compound & space group & system & method & computed bandgap energy [eV] \\
\hline
(010)-oriented Nb1 O5 V1 surface & P2_1/m & 9.2 Å film & HSE & 3.12 \\